Calculated properties

[a collision-limit estimate on ωB97M(2)//PBE0-D3(BJ)] gas-phase reaction Ir(C5Me5)(CO)2 → Ir(C5Me5)(CO) + CO (remark: not checked against measurements; a ground state's spin is unsure): log10 of an upper bound on the high-pressure rate constant in s⁻¹ at 200 °C = -12.5, log10 of an upper bound on the high-pressure rate constant in s⁻¹ at 300 °C = -7.0, log10 of an upper bound on the high-pressure rate constant in s⁻¹ at 400 °C = -3.1
[a collision-limit estimate on r2SCAN-D4//PBE0-D3(BJ)] the gas-phase reaction AsH2(nPr) → AsH2 + nPr (remark: not checked against measurements): log10 of an upper bound on the high-pressure rate constant in s⁻¹ at 200 °C = -6.6, log10 of an upper bound on the high-pressure rate constant in s⁻¹ at 300 °C = -2.1, log10 of an upper bound on the high-pressure rate constant in s⁻¹ at 400 °C = 1.1
[a collision-limit estimate on CCSD(T)//PBE0-D3(BJ)] the gas-phase reaction Li(iPrCp) → Li + iPrCp (remark: not checked against measurements): log10 of an upper bound on the high-pressure rate constant in s⁻¹ at 200 °C = -21.1, log10 of an upper bound on the high-pressure rate constant in s⁻¹ at 300 °C = -14.4, log10 of an upper bound on the high-pressure rate constant in s⁻¹ at 400 °C = -9.7
[a collision-limit estimate on r2SCAN-D4//PBE0-D3(BJ)] the gas-phase reaction [La(NEtMe)3]2 → 2 La(NEtMe)3 (remark: not checked against measurements): log10 of an upper bound on the high-pressure rate constant in s⁻¹ at 200 °C = -0.7, log10 of an upper bound on the high-pressure rate constant in s⁻¹ at 300 °C = 3.0, log10 of an upper bound on the high-pressure rate constant in s⁻¹ at 400 °C = 5.6
[a collision-limit estimate on CCSD(T)//PBE0-D3(BJ)] gas-phase reaction TePh2 → TePh + Ph (remark: not checked against measurements): log10 of an upper bound on the high-pressure rate constant in s⁻¹ at 200 °C = -10.7, log10 of an upper bound on the high-pressure rate constant in s⁻¹ at 300 °C = -5.5, log10 of an upper bound on the high-pressure rate constant in s⁻¹ at 400 °C = -1.9
[a collision-limit estimate on ωB97M-V//PBE0-D3(BJ)] gas-phase reaction YHCl2 → YCl2 + H (remark: not checked against measurements): log10 of an upper bound on the high-pressure rate constant in s⁻¹ at 200 °C = -17.4, log10 of an upper bound on the high-pressure rate constant in s⁻¹ at 300 °C = -11.6, log10 of an upper bound on the high-pressure rate constant in s⁻¹ at 400 °C = -7.5
[a collision-limit estimate on ωB97M-V//PBE0-D3(BJ)] the gas-phase reaction GeH3(iBu) → GeH3 + iBu (remark: not checked against measurements): log10 of an upper bound on the high-pressure rate constant in s⁻¹ at 200 °C = -15.5, log10 of an upper bound on the high-pressure rate constant in s⁻¹ at 300 °C = -9.5, log10 of an upper bound on the high-pressure rate constant in s⁻¹ at 400 °C = -5.3
[a collision-limit estimate on ωB97M(2)//PBE0-D3(BJ)] the gas-phase reaction Mn(guan)2 → Mn(guan) + guan, guan: N,N'-diisopropyl-2-dimethylamidoguanidinato (remark: not checked against measurements): log10 of an upper bound on the high-pressure rate constant in s⁻¹ at 200 °C = -21.0, log10 of an upper bound on the high-pressure rate constant in s⁻¹ at 300 °C = -13.5, log10 of an upper bound on the high-pressure rate constant in s⁻¹ at 400 °C = -8.2
[a collision-limit estimate on PBE0-D3(BJ)] gas-phase reaction Cr(CO)5(PH3) → Cr(CO)4(PH3) + CO (remark: not checked against measurements): log10 of an upper bound on the high-pressure rate constant in s⁻¹ at 200 °C = -1.7, log10 of an upper bound on the high-pressure rate constant in s⁻¹ at 300 °C = 1.9, log10 of an upper bound on the high-pressure rate constant in s⁻¹ at 400 °C = 4.5
[a collision-limit estimate on PBE0-D3(BJ)] gas-phase reaction Ge(allyl)Me3 → GeMe3 + allyl (remark: not checked against measurements): log10 of an upper bound on the high-pressure rate constant in s⁻¹ at 200 °C = -10.0, log10 of an upper bound on the high-pressure rate constant in s⁻¹ at 300 °C = -5.0, log10 of an upper bound on the high-pressure rate constant in s⁻¹ at 400 °C = -1.5
[a collision-limit estimate on ωB97M-V//PBE0-D3(BJ)] gas-phase reaction Ge(tBu)4 → Ge(tBu)3 + tBu (remark: not checked against measurements): log10 of an upper bound on the high-pressure rate constant in s⁻¹ at 200 °C = -6.4, log10 of an upper bound on the high-pressure rate constant in s⁻¹ at 300 °C = -1.5, log10 of an upper bound on the high-pressure rate constant in s⁻¹ at 400 °C = 2.0
[a collision-limit estimate on r2SCAN-D4//PBE0-D3(BJ)] the gas-phase reaction SF → S + F (remark: not checked against measurements): log10 of an upper bound on the high-pressure rate constant in s⁻¹ at 200 °C = -24.2, log10 of an upper bound on the high-pressure rate constant in s⁻¹ at 300 °C = -17.3, log10 of an upper bound on the high-pressure rate constant in s⁻¹ at 400 °C = -12.4
[a collision-limit estimate on r2SCAN-D4//PBE0-D3(BJ)] the gas-phase reaction Ti(OMe)3(OtBu) → Ti(OMe)2(OtBu) + OMe (remark: not checked against measurements): log10 of an upper bound on the high-pressure rate constant in s⁻¹ at 200 °C = -23.9, log10 of an upper bound on the high-pressure rate constant in s⁻¹ at 300 °C = -16.2, log10 of an upper bound on the high-pressure rate constant in s⁻¹ at 400 °C = -10.8
[a collision-limit estimate on ωB97M-V//PBE0-D3(BJ)] the gas-phase reaction NiCp(allyl) → Ni(allyl) + Cp (remark: not checked against measurements; unsure, as CCSD(T) disagrees): log10 of an upper bound on the high-pressure rate constant in s⁻¹ at 200 °C = -20.0, log10 of an upper bound on the high-pressure rate constant in s⁻¹ at 300 °C = -13.0, log10 of an upper bound on the high-pressure rate constant in s⁻¹ at 400 °C = -8.0
[a collision-limit estimate on PBE0-D3(BJ)] gas-phase reaction Ga(iPrCp)3 → Ga(iPrCp)2 + iPrCp (remark: not checked against measurements; a species has a lower, rearranged form): log10 of an upper bound on the high-pressure rate constant in s⁻¹ at 200 °C = -5.3, log10 of an upper bound on the high-pressure rate constant in s⁻¹ at 300 °C = -0.4, log10 of an upper bound on the high-pressure rate constant in s⁻¹ at 400 °C = 3.0
[a collision-limit estimate on r2SCAN-D4//PBE0-D3(BJ)] gas-phase reaction ZnMe(NCO) → ZnMe + NCO (remark: not checked against measurements): log10 of an upper bound on the high-pressure rate constant in s⁻¹ at 200 °C = -30.1, log10 of an upper bound on the high-pressure rate constant in s⁻¹ at 300 °C = -21.7, log10 of an upper bound on the high-pressure rate constant in s⁻¹ at 400 °C = -15.9
[a collision-limit estimate on r2SCAN-D4//PBE0-D3(BJ)] the gas-phase reaction Se(OH)2 → Se(OH) + OH (remark: not checked against measurements): log10 of an upper bound on the high-pressure rate constant in s⁻¹ at 200 °C = -13.0, log10 of an upper bound on the high-pressure rate constant in s⁻¹ at 300 °C = -7.6, log10 of an upper bound on the high-pressure rate constant in s⁻¹ at 400 °C = -3.9
[a collision-limit estimate on PBE0-D3(BJ)] gas-phase reaction TiF3 → TiF2 + F (remark: not checked against measurements): log10 of an upper bound on the high-pressure rate constant in s⁻¹ at 200 °C = -49.2, log10 of an upper bound on the high-pressure rate constant in s⁻¹ at 300 °C = -37.7, log10 of an upper bound on the high-pressure rate constant in s⁻¹ at 400 °C = -29.5
[a collision-limit estimate on PBE0-D3(BJ)] the gas-phase reaction GaEt3(thf) → GaEt3 + THF, thf: tetrahydrofuran (remark: not checked against measurements; at the collision or kT/h limit): log10 of an upper bound on the high-pressure rate constant in s⁻¹ at 300 °C = 13.1
[a collision-limit estimate on CCSD(T)//PBE0-D3(BJ)] gas-phase reaction GeMe3Et → GeMe2Et + Me (remark: not checked against measurements): log10 of an upper bound on the high-pressure rate constant in s⁻¹ at 200 °C = -18.6, log10 of an upper bound on the high-pressure rate constant in s⁻¹ at 300 °C = -12.1, log10 of an upper bound on the high-pressure rate constant in s⁻¹ at 400 °C = -7.6
[a collision-limit estimate on CCSD(T)//PBE0-D3(BJ)] gas-phase reaction PCl2(NCO) → PCl2 + NCO (remark: not checked against measurements): log10 of an upper bound on the high-pressure rate constant in s⁻¹ at 200 °C = -19.6, log10 of an upper bound on the high-pressure rate constant in s⁻¹ at 300 °C = -13.0, log10 of an upper bound on the high-pressure rate constant in s⁻¹ at 400 °C = -8.4
[a collision-limit estimate on r2SCAN-D4//PBE0-D3(BJ)] gas-phase reaction Hf(NMe2)3(OH) → Hf(NMe2)3 + OH (remark: not checked against measurements): log10 of an upper bound on the high-pressure rate constant in s⁻¹ at 200 °C = -42.4, log10 of an upper bound on the high-pressure rate constant in s⁻¹ at 300 °C = -32.1, log10 of an upper bound on the high-pressure rate constant in s⁻¹ at 400 °C = -24.8
[a collision-limit estimate on r2SCAN-D4//PBE0-D3(BJ)] gas-phase reaction CrBr4 → CrBr3 + Br (remark: not checked against measurements): log10 of an upper bound on the high-pressure rate constant in s⁻¹ at 200 °C = -8.3, log10 of an upper bound on the high-pressure rate constant in s⁻¹ at 300 °C = -3.8, log10 of an upper bound on the high-pressure rate constant in s⁻¹ at 400 °C = -0.6
[a collision-limit estimate on ωB97M-V//PBE0-D3(BJ)] gas-phase reaction AlMeCl2(AsH3) → AlMeCl2 + AsH3 (remark: not checked against measurements; at the collision or kT/h limit): log10 of an upper bound on the high-pressure rate constant in s⁻¹ at 400 °C = 13.1